DFT results

formula  case  functional  remark  result
Ru(0001) (clean surface)  surface Ru atom (bonded to 9 Ru, and to C and Hf of the adsorbate; 0.1 Å above the adsorbate-free surface's top heavy atom) beside intact adsorbed HfCp2Cl2, adsorption density 0.99 nm⁻²  RPBE ΔSCF on r²SCAN+rVV10 geometries  its lab check passed, but had no case like this; partly dissociated, with a bond stretched by over 18%  EB(Ru 3d5/2) (EF = 0, calibrated to one experimental line) 279.69 eV; Ru 3d5/2 core-level shift with respect to the substrate line -0.31 eV
Pd(111) (clean surface)  Ru atom (bonded to 7 C, and to 3 Pd of the surface) of intact adsorbed Ru(EtCp)2, adsorption density 0.95 nm⁻²  RPBE ΔSCF on r²SCAN+rVV10 geometries  its lab check passed, but had no case like this; partly dissociated, with a bond stretched by over 18%; its calibration, in a metal, may not carry over; less sure for a transition metal in a compound  EB(Ru 3d5/2) (EF = 0, calibrated to one experimental line) 279.79 eV
bare W(110)  Ru atom (bonded to 6 C, and to 4 W of the surface) of intact adsorbed Ru(EtCp)2, coverage 0.88 per nm²  r²SCAN ΔSCF on r²SCAN+rVV10 geometries  its lab check passed, but had no case like this; partly dissociated, with a bond stretched by over 18%; its calibration, in a metal, may not carry over; less sure for a transition metal in a compound  EB(Ru 3d5/2) (EF = 0, calibrated to one experimental line) 279.99 eV
clean RuAl(110)  surface Ru atom (bonded to 6 Al and 4 Ru, and to Ru of the adsorbate; 0.1 Å above the adsorbate-free surface's top heavy atom; Ru-Al 2.56 to 2.66 Å, Ru-Ru 2.97 to 3.07 Å, Ru-adsorbate Ru 2.35 Å) beside intact adsorbed (benzene)(1,3-cyclohexadiene)ruthenium, adsorption density 1.00 nm⁻²  r²SCAN ΔSCF on r²SCAN+rVV10 geometries  its lab check passed, but had no case like this; partly dissociated, with a bond stretched by over 18%; its calibration, in a metal, may not carry over; at best metastable, as a reacted form is lower  EB(Ru 3d5/2) (EF = 0, calibrated to one experimental line) 279.08 eV
Mo(110) (clean surface)  Ru atom (bonded to 7 C, and to 3 Mo of the surface) of intact adsorbed (2,4-dimethylpentadienyl)(ethylcyclopentadienyl)ruthenium, adsorption density 0.89 nm⁻²  PBEsol ΔSCF on r²SCAN+rVV10 geometries  its lab check passed, but had no case like this; partly dissociated, with a bond stretched by over 18%; its calibration, in a metal, may not carry over; less sure for a transition metal in a compound  EB(Ru 3d5/2) (EF = 0, calibrated to one experimental line) 279.88 eV